Task: estimate the HSE06 ΔSCF on r2SCAN+rVV10 geometries result for an O atom (in a molecule with no bond to the surface; bonded to H and C; donating an H bond to O) of intact adsorbed acetylacetone (enol) on amorphous SiO₂ with a surface OH density of 4.1 nm⁻² (coverage 0.69 per nm²) (remark: not checked against measurements; one small patch, and a learned potential made the glass; the surface is metastable, as it has a lower form).
Answer: core-level O 1s binding-energy shift (relative to O bonded to H and C in gaseous Hacac) 0.09 eV

Q: What does r2SCAN+rVV10 give for MeCpH adsorbed on hydroxylated α-Al2O3(0001), with 15.3 bridging OH per nm² (coverage 0.73 per nm², intact) (remark: not checked against measurements)?
A: The adsorption energy (negative if bound) is -0.66 eV.

Task: estimate the rev-vdW-DF2//PBE0-D3(BJ) result for the gas-phase reaction Al(C2H5)Cl2 → AlHCl2 + C2H4 (remark: the same calculation in ωB97M-V missed its lab check).
Answer: reaction enthalpy at 298 K 122.2 kJ/mol

Task: estimate the ωB97M-V/SMD//B3LYP-D4 with no outer waters result for aqueous [Cu(C2H2O2S)(H2O)3] (square pyramidal, doublet, ligand bound by 1 carboxyl O and 1 thiol S; ligand, in any protonation state: thioglycolate).
Answer: Wiberg bond order from Cu to the ligand's carboxyl O 0.24, Wiberg bond order from Cu to the ligand's thiol S 0.50, lowest Wiberg bond order from Cu to water 0.06 and highest Wiberg bond order from Cu to water 0.14

Q: What does scalar-relativistic Hartree-Fock give for an isolated neutral F–Ge atom pair (lowest electronic state found, head-on collision, by centre-of-mass energy) (remark: not checked against measurements)?
A: The distance of closest approach (at 1 eV) is 1.349 Å, the distance of closest approach (at 3 eV) is 1.299 Å, the distance of closest approach (at 10 eV) is 1.189 Å, the distance of closest approach (at 30 eV) is 1.039 Å, the distance of closest approach (at 100 eV) is 0.836 Å and the distance of closest approach (at 300 eV) is 0.616 Å.

Task: estimate the r2SCAN+rVV10 result for the etch step (*Si)2(*SiH)SiH + HCl(g) → (*Si)2SiHCl + *SiH2 (HCl breaking the Si-Si dimer bond; biaxially strained by +2%) on H-Si(100) surface (2×1, 1 H on each dimer atom) (1.23 nm² cell).
Answer: change in the cell's outward dipole (at the transition state, from the surface before the step) -0.45 e Å, Hirshfeld charge of the reacting Cl atom (at the transition state) -0.25 e, Hirshfeld charge of the reacting H atom (at the transition state) -0.04 e and change in the cell's outward dipole (with the products adsorbed, from the surface before the step) -0.12 e Å

Task: estimate the r2SCAN+rVV10//rev-vdW-DF2 result for CH₂CNH adsorbed on the Rh(111) surface (remark: the same calculation in rev-vdW-DF2 missed its lab check; the slab's lower magnetic state isn't used).
Answer: adsorption energy (negative if bound) -2.70 eV and formation energy (against CH4(g), NH3(g) and H2(g)) 2.07 eV

Task: estimate the r2SCAN+rVV10//rev-vdW-DF2 result for the elementary step CH₂N* + * → HCN* + H* on Ru(101̄5) (remark: not checked against measurements).
Answer: reaction energy (each species adsorbed separately) -0.55 eV

Q: What does DFT-PBEsol give for Sr and Ge co-doped wurtzite GaN (8.33% and 8.33% of cation sites, respectively) (stress-free, one quasi-random Ga40Sr4Ge4N48 cell) (remark: not checked against measurements)?
A: The static permittivity perpendicular to c (at fixed strain) is 11.13 and the static permittivity along c (at fixed strain) is 13.04.

Q: What does DFT-HSE06 give for Sn incorporated on the As sublattice (SnAs) in AsIn (remark: spin-orbit coupling matters here, and is left out; a charge may not be stable; this method missed its lab check)?
A: The transition level above valence band (+1/0) is 0.08 eV, the transition level below conduction band (+1/0) is 0.34 eV, the transition level above valence band (0/-1) is 0.37 eV and the transition level below conduction band (0/-1) is 0.06 eV.
In experiments on AsIn (F-43m), the defect level above the valence band is 10 meV (for Sn, acceptor, As site). In experiments on AsIn (zincblende, F-43m), the defect level above the valence band is 0.01 eV (for Sn, shallow acceptor).

Q: What does HSE06 on r2SCAN geometries give for an H atom (of a hydroxyl; nearest O at 0.972 and 2.10 Å; its O has Zn at 2.04 Å (which has 5 O), In at 2.22 Å (6 O)) at interstitial H (charge +1; as a hydroxyl; nearest metals Zn at 2.5 Å, Ga at 2.6 Å, In at 2.6 Å, Zn at 2.9 Å and In at 3.1 Å) in a-InGaZnO₄ obtained at a quenching rate of 270 K ps⁻¹ (remark: such values missed their lab check, which had only other elements; a learned potential made the glass)?
A: The quadrupole coupling C_Q of ²H is 0.281 MHz and the field-gradient asymmetry η is 0.04.

Q: What does PBE0-D3(BJ) on r2SCAN+rVV10 geometries give for the reaction Si-N + HF → Si-F + H-N of one molecule with one Si-N bond in hydrogenated a-SiCN containing 39 atom % H (Si₃₆N₂₂C₂₈H₅₄ supercell) (at one 1.77 Å bond picked as typical, with the attacked Si bonded to 1 N and 3 C, and the leaving N to 3 Si at angles of 113° and 119° to the bond) (remark: barely checked against measurements; the glass is a bond-switching model; probably about 0.2 eV too low, to judge by coupled cluster on molecules; the highest of 2 saddles)?
A: The transition-state energy (relative to the free gas and the empty glass) is 1.00 eV and the activation barrier (from the molecule's lowest state beside the bond) is 1.51 eV.

Task: estimate the rev-vdW-DF2 result for CH₂ on CH₃-precovered Mo(110) (7.1 CH₃/nm²) (1.12 nm² cell) (remark: the layer rearranges into a higher form than its reference, and a lower one may exist).
Answer: net Bader charge on the adsorbate -0.78 e, work function change on adsorption 0.00 eV and highest harmonic wavenumber of the adsorbate 2934 cm-1

Q: What does rev-vdW-DF2 give for Nb3Cl8 (P-3m1) (remark: not checked against measurements; open d shells are described poorly without a U)?
A: The energy of formation is -1.49 eV/atom.
In experiments on it, the formation enthalpy is -1610 kJ/mol (Nb3Cl8 type).

Task: estimate the transition-state theory on r2SCAN+rVV10 (no better than guessing on published processes) result for the initial uptake of PH3 with no inhibitor on bare Si(100), with buckled dimers (p(2×2)) versus dried amorphous SiO2, with strained, exposed Si and 1.4 free OH per nm² (precursor at 10 Pa) (remark: this method missed its lab check on sticking probabilities; first steps on ideal surfaces, not a film's selectivity; one patch of a glass that a learned potential made; the limits are for a further step that takes 1 s or no time; the slab has a lower form; this approach missed its lab check on selectivity; uptake on bare Si may be too low).
Answer: lower limit of log10 of the uptake rate on bare Si over that on dried SiO2 (400 °C) 6.2, lower limit of log10 of the uptake rate on bare Si over that on dried SiO2 (500 °C) 4.3, lower limit of log10 of the uptake rate on bare Si over that on dried SiO2 (600 °C) 2.3, upper limit of log10 of the uptake rate on bare Si over that on dried SiO2 (400 °C) 7.8, upper limit of log10 of the uptake rate on bare Si over that on dried SiO2 (500 °C) 8.8 and upper limit of log10 of the uptake rate on bare Si over that on dried SiO2 (600 °C) 9.5

Q: What does HSE06 on r2SCAN geometries give for an O atom (bonded to 2 In and 2 Ga at 1.96 to 2.18 Å) in amorphous oxide of In and Ga in the atomic ratio 1:2 (defect-free, quenched sample 1) (remark: such values missed their lab check; a learned potential made the glass)?
A: The quadrupole coupling C_Q of ¹⁷O is -3.29 MHz.

Q: What does transition-state theory on rev-vdW-DF2//r2SCAN+rVV10 give for the reaction O-H* + Hf(OtBu)4 → O-Hf(OtBu)3* + tBuOH (Hf(OtBu)4 = tetrakis(tert-butoxo)hafnium) on amorphous WO3 with 4.1 OH per nm² (a model of tungsten's native oxide) (1.46 nm² cell, gas at 10 Pa) (remark: this method missed its lab check on sticking probabilities; an upper limit; no saddle was found; one patch of a glass that a learned potential made)?
A: The log10 of the net rate per site in s⁻¹, ignoring competing reactions (150 °C) is 4.1, the log10 of the net rate per site in s⁻¹, ignoring competing reactions (250 °C) is 4.0, the log10 of the net rate per site in s⁻¹, ignoring competing reactions (350 °C) is 4.0 and the log10 of the net rate per site in s⁻¹, ignoring competing reactions (450 °C) is 3.9.

Task: estimate the ωB97M-V//ωB97X-D3(BJ) result for the gas-phase dissociative ionization e⁻ + GaCl2Br → GaClBr⁺ + Cl + 2 e⁻ (remark: not checked against measurements).
Answer: thermochemical threshold energy at 0 K 12.04 eV

Q: What does PBEsol on HSE06 geometries give for As incorporated on the N sublattice (AsN) in β-N₄Si₃ (charge -3, spin 1/2, on the N site with 3 Si at a mean 1.74 Å, about C1 symmetry) (remark: this charge is never the stable one)?
A: The net spin on all the As atoms is 0.22 electrons, the net spin on all the N atoms is 0.28 electrons and the net spin on all the Si atoms is 0.50 electrons.

Q: What does r2SCAN+rVV10 give for tetragonal (P42/nmc) ZrO₂ co-doped with Gd on 12.5% and Ge on 6.25% of the cation sites, with compensating vacancies on 3.12% of the O sites (stress-free, one quasi-random Zr26Gd4Ge2O62 cell)?
A: The effective coordination number of Gd is 7.6, the mean bond length of Gd is 2.345 Å, the effective coordination number of Zr is 6.6, the mean bond length of Zr is 2.148 Å, the effective coordination number of Ge is 4.0 and the mean bond length of Ge is 1.785 Å.

Task: estimate the transition-state theory on rev-vdW-DF2//r2SCAN+rVV10 result for Hf(NO3)4 adsorbed on a full inhibitor layer of butanethiol (bound by BuSH → C4H9S* + ½ H2; 6.1 per nm²), less one molecule per cell, on clean Cu(111) surface (1.48 nm² cell, gas at 10 Pa) (remark: not checked against measurements; the adsorbed precursor is ionized, so this holds only at about one per cell; with estimated vibrations).
Answer: log10 of the equilibrium fractional coverage by the intact molecule, ignoring reactions (250 °C) -6.4

Task: estimate the r2SCAN with semicore states result for an O atom (bonded to 3 In and 1 Zn at 1.90 to 2.27 Å) in amorphous In-Ga-Zn oxide (In:Ga:Zn = 3:1:2) (defect-free, quenched sample 6) (remark: such values missed their lab check; a learned potential made the glass; the sign means little, as η is near 1).
Answer: quadrupole coupling C_Q of ¹⁷O -1.53 MHz

Q: What does HISS give for N on O's site in beta-Ga2O3 (C2/m) (on the O site with 3 Ga neighbours at a mean 1.87 Å, net spin 1 μB at charge +2 and 0 μB at charge +1, in a metastable form at charge +2) (remark: this method missed its lab check)?
A: The transition level above valence band (+2/+1) is 0.54 eV and the transition level below conduction band (+2/+1) is 4.85 eV.

Task: estimate the B2GP-PLYP-D3(BJ)//ωB97X-D3(BJ) result for gaseous TeCl(OEt) (name: chloro(ethoxo)tellurium) (remark: not checked against measurements).
Answer: vertical ionization energy 8.37 eV, adiabatic ionization energy 8.16 eV, vertical electron affinity 0.38 eV, adiabatic electron affinity 1.94 eV and anion vertical detachment energy 3.20 eV